r2SCAN predicts that orthorhombic LuSI in Pmmn, #59 has a net moment of 0.0 μB/atom.